Computed values

At the HISS level, a missing O atom near the interface of noncrystalline SiO2 with the β-Ga2O3(010) surface (0.8 Å into the β-Ga2O3 from interface 1, at a site bonded to 2 Ga + 1 Si) (remark: one site in one model; shallow levels aren't counted; includes a wider rearrangement of the stack) shows a stable charge with the Fermi level at the VBM of β-Ga2O3 of 2 e and a stable charge with the Fermi level at the CBM of β-Ga2O3 of 0.00 e.